At the rigid-ion Morse (force field) level, MgMnO2 [P3m1, no. 156] (remark: not the ground state) shows a B0 of 96 GPa.

At the WC level, Ga2AsSb [P3m1] shows a C44 of 26.58 GPa, an isotropic Poisson ratio (VRH) of 0.263, a Vickers hardness (empirical model) of 4.909 GPa, an isotropic aggregate VP of 4.351 km s⁻¹, a transverse wave speed cT in a polycrystalline solid of 2.469 km s⁻¹ and a Debye temperature from elastic wave velocities of 275.3 K.

According to RPBE, FeIr2Ni [P4/mmm, no. 123] (remark: not the ground state; doubtful) has a net magnetic moment μ of 0.52 μB per atom.

According to PET-OMat-S (machine-learned potential), AgS4Br [I41/a, no. 88] (remark: doubtful: it relaxed to a cell whose proportions differ from the given one's by over 8%) has a formation energy of 0.26 eV atom⁻¹.

At the PBEsol level, SnPbSi2O8 [Pmmm] (remark: doubtful: the gap is so narrow that the bands may be crossed or inverted) shows a calculated VBM–CBM gap of 0.10 eV.

According to PBE, CdHgZn2S4 [P3m1, no. 156] has a calculated VBM–CBM gap of 0.71 eV.

According to SevenNet-l3i5 (machine-learned potential), B2 rubidium chloride (+3.6% uniaxial strain along [110], other dimensions held) has an elastic strain energy of 3.272 meV per atom and an applied uniaxial stress (σ > 0 for tension) of 0.862 GPa.

According to MACE-MPA-0 (machine-learned potential), In2GaSb3 [P3m1, no. 156] has a mean atomic volume of 34.0 Å3/atom.